Computed values

When the zinc titanium oxide ZnTiO3 [I4/mcm] is calculated with HSE06, the calculated Eg^dir is 3.141 eV. When ZnTiO3 (R-3) is measured, the band gap is 3.06 eV.

When the Rh-Au compound Rh5Au [P4/mmm] is calculated with PBEsol, the electronic density of states near the Fermi level (within about 0.2 eV) is 1.356 states/eV per atom.